Computed values

Q: What does r2SCAN+rVV10 give for monoclinic Ag2CdGeTeSe3 (Cm, #8)?
A: The second-order elastic constant C44 is 18.5 GPa, the second-order elastic constant C55 is 15.8 GPa, the second-order elastic constant C66 is 7.5 GPa, the second-order elastic constant C15 is 3.2 GPa, the second-order elastic constant C25 is 4.1 GPa and the second-order elastic constant C35 is 4.7 GPa.

Q: What does DFT-r2SCAN give for Ta3Co8Al (P3m1)?
A: The mean Bader atomic volume of tantalum is 14.5 Å³, the mean Bader atomic volume of cobalt is 12.4 Å³ and the mean Bader atomic volume of aluminum is 9.1 Å³.

Q: What does r2SCAN+rVV10 give for BaSnS2 (Pmc21)?
A: The closest Sn–S contact distance is 2.47 Å and the closest Ba–S contact distance is 3.14 Å.

Q: What does r2SCAN+rVV10 give for monoclinic La6GeP2S3 (C2/m, #12)?
A: The second-order elastic constant C44 is 75.4 GPa, the second-order elastic constant C55 is 37.0 GPa, the second-order elastic constant C66 is 34.0 GPa, the second-order elastic constant C15 is 20.7 GPa, the second-order elastic constant C25 is -9.6 GPa and the second-order elastic constant C35 is -6.8 GPa.